PET-OMAD-S (machine-learned potential) predicts that ordered Hf0.5Ti0.5C (#12) (under biaxial strain of +1.2% in the (100) plane) has a mean atomic volume of 11.3 Å^3/atom.
PBEsol gives Cu5IrTaTi3 (#38) (8 GPa) a mean atomic volume of 13.2 Å^3/atom.
PBEsol predicts that SrAgNiAs2 (I-4m2) (+2% biaxial strain in the (001) plane) has a mean atomic volume of 19.5 Å^3/atom.
PBEsol gives N5NbTi4 (#166) (ε_[0001] = +0.8%, uniaxial) a mean atomic volume of 9.6 Å^3/atom.